{"formula": "Ge3N8Zr3", "sg": "R3, No. 146", "xc": "DFT-PBE", "length of lattice vector a [Å]": 10.06, "unit cell dimension c [Å]": 6.595, "mass density [g/cc]": 5.203, "mean distance to the closest neighbouring atom [Å]": 1.913}
{"formula": "Ce3O8Zr", "sg": "C2/c, No. 15", "case": "+3.6% biaxial strain in the (010) plane", "xc": "DFT-PBEsol", "computed lowest direct band-gap energy E_dir [eV]": 1.778}
{"formula": "2H-SSeW", "case": "+2% biaxial strain in the (0001) plane", "xc": "rev-vdW-DF2", "lowest ω_opt(Γ) (< 0 if imaginary) [1/cm]": 23.10}
{"formula": "Cd3Ta", "sg": "I4/mmm", "case": "at 8 GPa", "xc": "DFT (LDA)", "density of states within about 0.2 eV of the Fermi energy [states/eV per atom]": 0.821, "avg. Fermi velocity vF [10⁵ m/s]": 3.561}
{"formula": "cubic O2Zr", "sg": "Fm-3m, No. 225", "xc": "DFT-PBE", "conduction-band effective mass [m_e]": 0.82}
{"formula": "PtSe4Sn", "sg": "P2/m, No. 10", "case": "on the lattice of SnPtS4", "xc": "rev-vdW-DF2", "density of states within about 0.2 eV of the Fermi energy [states/eV per atom]": 0.092}
{"formula": "TiSSe", "case": "sheet", "xc": "DFT-PBE", "formation enthalpy [eV per atom]": -1.27}
{"formula": "MnBi2Se4", "case": "sheet", "xc": "DFT-PBEsol", "remark": "without LO-TO splitting", "top zone-centre optical mode [1/cm]": 190}
{"formula": "pyrochlore La2Ti2O7", "sg": "Fd-3m", "case": "+1.5% uniaxial strain along [110], other dimensions held", "xc": "DFT-HSE06", "computed lowest direct band-gap energy E_dir [eV]": 4.244, "lab value": "unstrained La2Ti2O7 (P21): optical gap 4.0 eV"}
{"formula": "CuIrMn2", "sg": "Pmmm, No. 47", "case": "-2.4% uniaxial strain along [100]", "xc": "DFT-PBE", "average volume per atom [Å^3/atom]": 12.9}
{"formula": "I2SSb2Se", "sg": "Pmn2_1, No. 31", "case": "+1.2% uniaxial strain along [010]", "xc": "MACE-MPA-0+D3(BJ) (machine-learned potential)", "average volume per atom [Å^3/atom]": 31.1}
{"formula": "MoS3SeW", "sg": "P3m1, No. 156", "case": "+1.6% biaxial strain in the (0001) plane, other dimensions held", "xc": "PET-OMat-S+D3(BJ) (machine-learned potential)", "E(ε) − E(0) [meV per atom]": 7.448, "⟨σ∥⟩ (tension positive) [GPa]": 4.017}
{"formula": "cubic perovskite CsF3Hg", "xc": "HSE06+D3(BJ)", "computed lowest direct band-gap energy E_dir [eV]": 4.498}
{"formula": "zinc-blende BeS", "xc": "DFT-r2SCAN", "εs": 7.1}
{"formula": "N4NbTa2Zr", "sg": "Cmmm, No. 65", "xc": "DFT-r2SCAN", "remark": "doubtful: the cell may not be fully relaxed", "length of lattice vector a [Å]": 6.264, "lattice parameter b [Å]": 8.885, "unit cell dimension c [Å]": 3.160}
{"formula": "GeO4Sn", "case": "2D form", "xc": "DFT-PBEsol", "valence band maximum below the vacuum level [eV]": 8.47}